Calculated properties

Formula & System & Method & Remark & Formation energy (charge +1) [eV] & Formation energy (charge -1) [eV] \\
\hline
N on O's site in amorphous In-Ga-Zn oxide (In:Ga:Zn = 2:1:3) & at an O site originally bonded to Ga at 1.86 Å, Zn at 1.99 Å, Zn at 2.07 Å, In at 2.24 Å, Fermi level at the conduction band minimum, against ½N2 and ½O2 & r²SCAN & a learned potential made the glass; not checked against measurements, and a related check on crystals missed; one site in one model & 5.62 & 3.54 \\